Computed values

La2AgGa10 in #12, neutral Ga vacancy defect (VGa) (site 1 of 4), 26-atom cell / r2SCAN meta-GGA / average outward movement of the atoms coordinating the defect site -0.112 angstrom / maximum displacement of a host atom from its unrelaxed position 0.112 angstrom